First-principles data

We ran DFT (PBEsol) on TiRbPBr2 [No. 187] and found that its volume is 29 Å³ per atom.
We ran DFT (PBE) on C substituting for B (site 1 of 4) in LuRuB4 [Pbam] (3.12% C) and found that its density of states within about 0.4 eV of the Fermi level is 0.223 states/eV per atom.